Measurements on GdAlO3 (orthorhombic perovskite, Pnma) find a static permittivity of 14.7 (ceramic, 298 K, microwave (X-band), sintered up to 97% dense, post-resonator method). At the r²SCAN and HSE06 level, GdAlO3 (R-3c) shows a static dielectric constant κ of 29. At the r²SCAN and r²SCAN+rVV10 level, magnesium triflate (R-3) shows a static dielectric constant κ of 3. According to r²SCAN, Sr2Al6O11 (Pnnm) has a static dielectric constant κ of 11. According to r²SCAN+U and HSE06, Ca2MnCrO6 (P-1) has a static dielectric constant κ of 47. In experiments on Fe3O4 (magnetite, Fd-3m), the static permittivity is 20 (298 K). According to r²SCAN+U and HSE06, h-iron(II,III) oxide (Cmcm) has a static dielectric constant κ of 43. When Li3NbO4 (I-43m) is measured, the static permittivity is 15.8 (ceramic, at microwave frequency, sintered at 930 C for 2 h). At the r²SCAN level, Li3NbO4 (I-43m) shows a static dielectric constant κ of 17. According to r²SCAN, LiBaBO3 (P21/c) has a static dielectric constant κ of 11. At the r²SCAN+U and HSE06 level, manganese oxyhydroxide (Pnma) shows a static dielectric constant κ of 9. According to r²SCAN, Hg2ZnS3 (P3m1) has a static dielectric constant κ of 17. According to r²SCAN, BaNd2BeO5 (P21/c) has a static dielectric constant κ of 19. At the r²SCAN level, α-sodium disulfide shows a static dielectric constant κ of 6. According to PBEsol+U, CaCu3O4 (Pm-3n) has a static dielectric constant κ of 14. According to r²SCAN, MgZn2WN4 (I-42m) has a static dielectric constant κ of 11. At the r²SCAN level, Al17O21N3 (P1) shows a static dielectric constant κ of 9. At the r²SCAN level, RbGe3TaO9 (P-6c2) shows a static dielectric constant κ of 9. At the r²SCAN+U and HSE06 level, NiFe2(PO4)2 (P21/c) shows a static dielectric constant κ of 7.